[DFT (PBEsol)] HfTa2TiSe8, I_Se defect (site 1 of 8) in a sheet, 1 in every 32 substituted (remark: doubtful): work function = 5.08 eV
[DFT (PBEsol)] Sr2CaAg6(10-10) surface (space group P6/mmm, no. 191), 7.1 Å thick: surface energy = 0.82 J/m2